Calculated properties

With r2SCAN+SOC, we obtain for ScNiRhPd (space group Pmmm) a magnetocrystalline anisotropy K of 0.22 MJ/m³, a magnetocrystalline anisotropy energy of 0.079 meV per magnetic atom, an anisotropy field B_a of 2.6 T, a κ (magnetic hardness) of 2.47 and a theoretical (BH)_max of 9 kJ/m³.
Calculations on VCo6Si (space group P4/mmm) with r2SCAN+SOC yield a magnetocrystalline anisotropy K of 0.28 MJ/m³, a magnetocrystalline anisotropy energy of 0.022 meV per magnetic atom, an anisotropy field B_a of 0.76 T, a κ (magnetic hardness) of 0.65 and a theoretical (BH)_max of 167 kJ/m³.
Calculations on Zr2MnRh (space group P4/mmm) with r2SCAN+SOC yield a magnetocrystalline anisotropy K of -0.25 MJ/m³ and a magnetocrystalline anisotropy energy of -0.11 meV per magnetic atom.
With r2SCAN+SOC, we obtain for CrVS3 (space group R-3) a magnetocrystalline anisotropy K of 0.053 MJ/m³ and a magnetocrystalline anisotropy energy of 0.014 meV per magnetic atom.
With r2SCAN+SOC, we obtain for potassium hypomanganate (space group I-42m) a magnetocrystalline anisotropy K of 0.0007 MJ/m³ and a magnetocrystalline anisotropy energy of 0.0006 meV per magnetic atom.
With r2SCAN+SOC, we obtain for BaMnRhO6 (space group P312) a magnetocrystalline anisotropy K of 1.68 MJ/m³ and a magnetocrystalline anisotropy energy of 0.67 meV per magnetic atom.
With r2SCAN+SOC, we obtain for Cr2Pd6Pt (space group Fmmm) a magnetocrystalline anisotropy K of 1.03 MJ/m³ and a magnetocrystalline anisotropy energy of 0.43 meV per magnetic atom.
With r2SCAN+SOC, we obtain for Ti4CrRh3 (space group P4/mmm) a magnetocrystalline anisotropy K of 0.0065 MJ/m³ and a magnetocrystalline anisotropy energy of 0.0047 meV per magnetic atom.
With r2SCAN+SOC, we obtain for Mn2Rh9Zn (space group P4/mmm) a magnetocrystalline anisotropy K of -0.75 MJ/m³ and a magnetocrystalline anisotropy energy of -0.38 meV per magnetic atom.
With r2SCAN+SOC, we obtain for BaNi2In (space group Cmcm) a magnetocrystalline anisotropy K of 0.28 MJ/m³ and a magnetocrystalline anisotropy energy of 0.084 meV per magnetic atom.
Calculations on Co2AuZn3 (space group Cmmm) with r2SCAN+SOC yield a magnetocrystalline anisotropy K of 0.18 MJ/m³, a magnetocrystalline anisotropy energy of 0.045 meV per magnetic atom and an anisotropy field B_a of 1.0 T.
Calculations on Co6GeB2 (space group Immm) with r2SCAN+SOC yield a magnetocrystalline anisotropy K of 0.13 MJ/m³, a magnetocrystalline anisotropy energy of 0.012 meV per magnetic atom, an anisotropy field B_a of 0.33 T, a κ (magnetic hardness) of 0.41 and a theoretical (BH)_max of 173 kJ/m³.